Calculated properties

When monoclinic ThCaLi2Se4 (Pm) is calculated with DFT (r2SCAN), the D_calc is 4.63 g/cm³, the energy above the lowest-energy combination of other phases is 28 meV/atom and the cohesion energy is 4.51 eV/atom.

We ran DFT (r2SCAN) on full-Heusler SnZrRh2 and found that its D_calc is 10.12 g/cm³, its energy above the lowest-energy combination of other phases is 46 meV/atom, its cohesion energy is 5.75 eV/atom and its Fermi-level density of states is 0.82 per eV per atom.

When monoclinic CuAs2Cl (P2_1/m) is calculated with DFT (r2SCAN), the D_calc is 4.56 g/cm³, the energy above the lowest-energy combination of other phases is 6 meV/atom and the cohesion energy is 3.06 eV/atom.

We ran DFT (r2SCAN) on tetragonal Re4Nb3HfC2 (P4mm) and found that its D_calc is 14.23 g/cm³, its cohesion energy is 7.53 eV/atom and its Fermi-level density of states is 0.35 per eV per atom.

When Sr2MnGaO6 (Fm-3m) is calculated with DFT (r2SCAN), the D_calc is 5.77 g/cm³, the energy above the lowest-energy combination of other phases is 89 meV/atom, the cohesion energy is 5.09 eV/atom and the Fermi-level density of states is 0.44 per eV per atom.

When triclinic Mo2Pd2Ag3Cl13 (P-1) is calculated with r2SCAN+U+rVV10, the D_calc is 4.25 g/cm³ and the energy above the lowest-energy combination of other phases is 60 meV/atom.

When rhombohedral PdCo5 (R32) is calculated with DFT (r2SCAN), the D_calc is 9.64 g/cm³, the cohesion energy is 4.55 eV/atom and the Fermi-level density of states is 0.628 per eV per atom.

We ran DFT (r2SCAN) on Fe4Co2IrPd (P4/mmm) and found that its D_calc is 10.45 g/cm³, its cohesion energy is 5.03 eV/atom and its Fermi-level density of states is 0.867 per eV per atom.

We ran DFT (r2SCAN) on rhombohedral HfKS2 (R-3m) (non-spin-polarized) and found that its D_calc is 5.33 g/cm³, its cohesion energy is 4.97 eV/atom and its Fermi-level density of states is 0.35 per eV per atom.

When tetragonal ZnGe3As2 (I-4m2) is calculated with rev-vdW-DF2, the D_calc is 5.15 g/cm³, the energy above the lowest-energy combination of other phases is 22 meV/atom and the Fermi-level density of states is 0.06 per eV per atom.

When Rb5NiO2 (Immm) is calculated with DFT (r2SCAN), the D_calc is 2.84 g/cm³, the energy above the lowest-energy combination of other phases is 118 meV/atom, the cohesion energy is 2.48 eV/atom and the Fermi-level density of states is 0.26 per eV per atom.

When monoclinic MnAgSi2O6 (C2/c) is calculated with DFT (r2SCAN), the D_calc is 4.76 g/cm³, the energy above the lowest-energy combination of other phases is 103 meV/atom and the cohesion energy is 5.56 eV/atom.

When monoclinic MnLiF4 (P2_1/c) is calculated with r2SCAN+U, the D_calc is 3.50 g/cm³.

When tetragonal PdIr2Si (I4/mcm) is calculated with DFT (PBE), the D_calc is 15.18 g/cm³, the energy above the lowest-energy combination of other phases is 48 meV/atom, the cohesion energy is 6.15 eV/atom and the Fermi-level density of states is 0.57 per eV per atom.

We ran r2SCAN+U on orthorhombic TiFeZnO4 (Imma) and found that its D_calc is 5.05 g/cm³ and its energy above the lowest-energy combination of other phases is 21 meV/atom.

We ran r2SCAN+U on orthorhombic NiPtO4H2 (Fdd2) and found that its D_calc is 8.03 g/cm³.